Computed values

r2SCAN+rVV10 gives a bilayer with PtSSe on top of WS₂ an interfacial binding energy (Eb) of 16.1 meV Å⁻², an interlayer separation of 3.51 Å and an interface dipole energy of 0.000784 eV.
r2SCAN+rVV10 with HSE06 band edges predicts that Pbcn Rh2S3(001) on Fd-3m ZnCr2O4(110), fit 2 has a valence-band offset (Rh₂S₃ minus ZnCr₂O₄) of 1.14 eV and a conduction-band offset (Rh₂S₃ minus ZnCr₂O₄) of -1.97 eV.
r2SCAN+rVV10 gives P-6c2 BaTiSi3O9(0001) on P63/mmc WSe2(0001) a minimum interfacial distance of 3.16 Å and an interface dipole potential of 0.303 eV.
HSE06 with spin-orbit coupling where it matters, at 300 K gives In2 P1 Sb1 in I4̄2d a m*_DOS,e (HSE06) of 0.05 mₑ.
r2SCAN+rVV10 with HSE06 band edges predicts that a cubic Ir(110)/orthorhombic perovskite BaTiO₃(100) stack (remark: this method failed a lab check: a barrier's change between two metals on one substrate) has an n-type SBH of 0.714 eV and a p-type SBH of 2.80 eV.
r2SCAN+rVV10 predicts that a rhombohedral Sb(011̄5)/orthorhombic CaSnO₃(010) stack has a minimum interfacial distance of 2.10 Å and an interface dipole potential of -0.373 eV.
r2SCAN+rVV10 with HSE06 band edges predicts that cubic LaP(100) with a hexagonal Li₃P(0001) overlayer has a valence-band offset (Li₃P minus LaP) of -0.118 eV and a conduction-band offset (Li₃P minus LaP) of 1.09 eV.
r2SCAN+rVV10 with HSE06 band edges gives trigonal La₂O₂S(011̄1) with a PbFCl-type LaSF(101) overlayer, fit 2 a valence-band offset (LaSF minus La₂O₂S) of 0.0295 eV and a conduction-band offset (LaSF minus La₂O₂S) of -1.70 eV.
r2SCAN+rVV10 gives a bilayer with MoTeSe on top of MoTe₂ an interfacial binding energy (Eb) of 17.4 meV Å⁻², an interlayer separation of 3.68 Å and an interface dipole energy of 0.107 eV.
r2SCAN predicts that a Hf₃Si electrode on a-HfO₂ (remark: a learned potential made the glass) has a work function of the separated electrode of 3.47 eV and an unrelaxed work of separation of 3.58 J m⁻².
r2SCAN+rVV10 with HSE06 band edges gives a bilayer with PtSSe on top of MoSeS (remark: this method failed a lab check: barrier for holes) a valence-band offset (MoSeS minus PtSSe) of -0.252 eV.
r2SCAN+rVV10 gives a hexagonal WS₂(0001)/cubic Cu₃TaS₄(110) stack a work of separation W_sep of 0.392 J m⁻², a minimum interfacial distance of 2.21 Å and an interface dipole potential of -0.479 eV.
r2SCAN+rVV10 predicts that a trigonal Ag₂F(011̄1)/cubic BeSe(110) stack (remark: this method failed a lab check: work of separation) has a work of separation W_sep of 0.894 J m⁻².
r2SCAN+rVV10 predicts that bilayer SnS has an ideal work of separation of 0.482 J m⁻², an interlayer shear stiffness of 50.6 GPa/nm and an interlayer distance between facing atomic planes of 2.69 Å.
r2SCAN+rVV10 predicts that a fcc Cu(100)/β-CdUO₄(010) stack (remark: this method failed a lab check: work of separation) has a work of separation W_sep of 1.22 J m⁻².
r2SCAN+rVV10 gives a hexagonal Mg(101̄0)/orthorhombic GdAlO₃(100) stack, fit 2 a minimum interfacial distance of 1.96 Å and an interface dipole potential of 0.599 eV.